Computed values

When Na4UMo4O16 [I4_1/a] is calculated with r²SCAN, the volume that the loosest Na atom takes up is 7.2 Å³ and the change of the cell's net moment with one Na atom removed is 0.03 μB.